We ran r2SCAN meta-GGA on Ti<sub>4</sub>C<sub>3</sub>P [R-3m] and found that its volume per atom is 11 Å³/atom.
When NpCa<sub>2</sub>Cs<sub>2</sub>O<sub>6</sub> [C2/m] is calculated with r2SCAN meta-GGA, the volume per atom is 20 Å³/atom.
We ran r2SCAN meta-GGA on WV<sub>2</sub>Si<sub>2</sub> [P4/mbm] and found that its volume per atom is 13 Å³/atom.
When ZnPd<sub>2</sub>Sr [R-3m] is calculated with r2SCAN meta-GGA, the volume per atom is 22 Å³/atom.